First-principles data

| crystal | space group | theory | result |
|---|---|---|---|
| Au3Ag4Pd2 | C2/m | r2SCAN | partial DOS of Pd 4d states at EF per eV and Pd atom 0.28; partial DOS of Ag 4d states at EF per eV and Ag atom 0.044; partial DOS of Au 5d states at EF per eV and Au atom 0.074 |
| CuTaSi | Imma | r2SCAN | average partial charge on tantalum by Bader partitioning 0.85 e; average partial charge on copper by Bader partitioning -0.43 e; average partial charge on silicon by Bader partitioning -0.42 e |
| C11H10N2O | Cc | r2SCAN+rVV10 | average partial charge on carbon by Bader partitioning 0.18 e; average partial charge on hydrogen by Bader partitioning 0.07 e; average partial charge on oxygen by Bader partitioning -1.24 e; average partial charge on nitrogen by Bader partitioning -0.71 e |
| Au3AgMg4 | R-3m | r2SCAN | perceptual lightness L* 94; CIELAB red-green coordinate a* 0.00; color parameter b* 0.00; C*ab 0.00 |
| Ni2La2Sr | P4/mbm | r2SCAN | real part of the dielectric function at 633 nm -3.7; imaginary part of the dielectric function at 633 nm 20 |
| MgPtIn | P-62m | r2SCAN | reflectivity (450 nm) 69 %; reflectivity (550 nm) 75 %; reflectivity (633 nm) 74 %; reflectivity (650 nm) 75 % |
| C9H6Br3N | P-1 | r2SCAN+rVV10 | n-type DOS effective mass 5.9 m_0; Nc at 300 K 3.6e+20 per cm³; E_CB2 − E_CB1 0.03 eV; effective mass of a hole (m*h) 4.4 m_0; density of states effective mass of holes 4.5 m_0; Nv at 300 K 2.4e+20 per cm³ |
| CoPTe | Pca21 | r2SCAN shifted to the HSE06 gap | RI (long-wavelength limit) 4.49; electronic part of the relative permittivity (εel) 20.2; n(589 nm) 5.94; long-wavelength Δn 0.204; birefringence at 589 nm 0.330; direct absorption edge (α = 1 μm⁻¹) 1.43 eV |
| NaNpMoO6 | P-31c | r2SCAN | size of the spin moment per neptunium atom with spin-orbit interaction included 1.33 μ_B; size of the spin moment per molybdenum atom with spin-orbit interaction included 0.29 μ_B; total ms (with SOC) 1.87 μB per formula unit |
| Ru3LaSi2 | P6/mmm | r2SCAN | EFG Vzz (La) 29.4 ×10²¹ V/m²; EFG asymmetry parameter η at the La site 0.00; La quadrupolar coupling constant CQ (absolute value) 147 MHz; highest pure quadrupole resonance frequency of lanthanum 31.4 MHz; EFG Vzz (Ru) 7.48 ×10²¹ V/m²; EFG asymmetry parameter η at the Ru site 0.82 |
| USrRbBr6 | P-31c | r2SCAN+U | per-atom electron population of the occupied Rb(4p) states 6.0; centroid of the occupied Rb 4p PDOS (E_VBM = 0) -11.31 eV; per-atom electron population of the occupied U(6d) states 1.7; per-atom electron population of the occupied U(5f) states 3.2; centroid of the occupied U 5f PDOS (E_VBM = 0) -0.06 eV; per-atom electron population of the occupied Br(4p) states 5.5 |
| AlNi2La | R-3m | r2SCAN | interband ε2 at 0.5 eV 39; interband ε2 at 0.75 eV 23; interband ε2 at 1 eV 25; interband ε2 at 1.25 eV 23; interband ε2 at 1.5 eV 23; interband ε2 at 2 eV 16 |
| Sn5In | Cmmm | r2SCAN | density of states at the Fermi level with spin-orbit coupling 0.54 per eV per atom |
| Pd6MgTe | P4/mmm | r2SCAN | reflectivity (450 nm) 58 %; reflectivity (550 nm) 61 %; reflectivity (633 nm) 60 %; reflectivity (650 nm) 60 % |
| CoHgCl4 | P-42c | HSE06 | computed band gap Eg 3.32 eV |
| VKCl4 | I-4 | r2SCAN+U+rVV10 | V/N 27.7 Å³ per atom |
| Rh9W2Ti | P4/mmm | r2SCAN | enthalpy of formation -0.41 eV atom⁻¹ |
| NbTi3B4 | Amm2 | r2SCAN | NN B–B separation 1.81 Å; Ti–B nearest-neighbor distance 2.36 Å; Nb–B nearest-neighbor distance 2.38 Å |
| La8RhZn2 | C2/m | r2SCAN | average partial charge on lanthanum by Bader partitioning 0.67 e; average partial charge on rhodium by Bader partitioning -2.16 e; average partial charge on zinc by Bader partitioning -1.60 e |
| NaCu4Sb2 | R-3m | r2SCAN | interband ε2 at 3 eV 12; interband ε2 at 5 eV 7.3 |
| UMnRbTe5 | Pmma | r2SCAN+rVV10 | enthalpy of formation -0.80 eV atom⁻¹ |
| SnNiCoTi | F-43m | r2SCAN | Co–Sn nearest-neighbor distance 2.63 Å; Ti–Co nearest-neighbor distance 2.63 Å; Ti–Ni nearest-neighbor distance 2.63 Å |
| Pd2Cs3Cl7 | I4/mmm | r2SCAN+rVV10 | n-type DOS effective mass 2.4 m_0; Nc at 300 K 9.2e+19 per cm³; energy separation to the next conduction band of the same spin 0.13 eV; effective mass of a hole (m*h) 0.49 m_0; density of states effective mass of holes 3.4 m_0; Nv at 300 K 1.5e+20 per cm³ |
| IrMnO4 | I41md | r2SCAN+U | local magnetic moment on Mn 2.88 μ_B; local magnetic moment on Ir -0.50 μ_B |
| CuNi9Sb2 | P4/mmm | r2SCAN | net magnetic moment μ 0.12 μB per atom |
| CaCo3(CO3)4 | P1 | HSE06 | max. abs. magnetic moment per Co atom (within atomic spheres) 2.64 μ_B |
| OsY6O12 | R-3 | r2SCAN | average electron effective mass 6.70 m_0 |
| ZnZrHf4 | P4/mmm | r2SCAN | absorption cross section per unit volume of a small sphere in water from 400 to 700 nm 16 μm²/μm³; absorption cross section per unit volume of a small sphere in water from 700 to 1350 nm 5.7 μm²/μm³ |
| AlRhRuTa | F-43m | r2SCAN | ħω_p 3.52 eV; vF,rms 3.43 ×10⁵ m/s; product of electrical resistivity ρ and carrier mean free path λ 14.3 ×10⁻¹⁶ Ω m²; current spin polarisation P 40 % |
| Au3BaSi2 | C2/m | r2SCAN | C44 47.8 GPa; C55 44.7 GPa; C66 19.6 GPa; C15 24.9 GPa; C25 -16.3 GPa; C35 -17.9 GPa |
| InTh2 | I4/mcm | r2SCAN | maximum ρλ over the transport axes 22.5 ×10⁻¹⁶ Ω m² |
| InNa3F6 | R-3 | r2SCAN shifted to the HSE06 gap | direct absorption edge (α = 1 μm⁻¹) 7.75 eV; computed offset of the absorption onset above the band gap 0.17 eV; direct absorption edge (α = 10 μm⁻¹) 8.09 eV; linear absorption coefficient (direct transitions, 589 nm) 0.00 per μm; limiting efficiency of a 0.5-micrometre-thick solar cell based on the direct absorption spectrum 0.0 % |